Calculated properties

crystal  symmetry  method  result
Zr2Co3Si  P63/mmc  r²SCAN  shear elastic modulus 92.1 GPa; Young's modulus 239 GPa; Poisson's ratio ν 0.30; density ρ 7.87 g/cm^3; incompressibility K 195 GPa; universal anisotropic index 0.81
RbPuSnI6  P312, no. 149  r2SCAN+rVV10  energy offset ΔE to the next same-spin valence band 0.07 eV; ΔE to VB top of opposite spin 0.32 eV
Ti2VFe3  P4/mmm, no. 123  r²SCAN  resistivity–mean free path product along the worst axis 9.84 ×10⁻¹⁶ Ω m²; transport spin polarization Pt 47 %
LaPd2In  P6_3/mmc, no. 194  r²SCAN  magnitude of the In quadrupole coupling constant 344 MHz; highest zero-field quadrupole resonance frequency of the In nuclei 57.4 MHz
Ca2ZrRh3  Cmmm, no. 65  r²SCAN  Zr–Rh nearest-neighbor distance 2.72 angstrom; Ca–Rh nearest-neighbor distance 2.83 angstrom
V2Mn3Ru3  R3m  r²SCAN  3d-projected local density of states at the Fermi level per eV per vanadium atom 0.58; 3d-projected local density of states at the Fermi level per eV per manganese atom 0.50; 4d-projected local density of states at the Fermi level per eV per ruthenium atom 0.48
YIn2AlS6  C2/c, no. 15  r2SCAN+rVV10  me* (DOS) 0.81 m₀; conduction band effective density of states Nc at room temperature 1.8e+19 cm⁻³; E_CB2 − E_CB1 0.34 eV; effective mass of holes 1.2 m₀; density of states effective mass of holes 1.5 m₀; effective density of states at the valence band edge at room temperature 4.5e+19 cm⁻³
Y6AgIn5  Cmmm  r²SCAN  E_form -0.6 eV atom⁻¹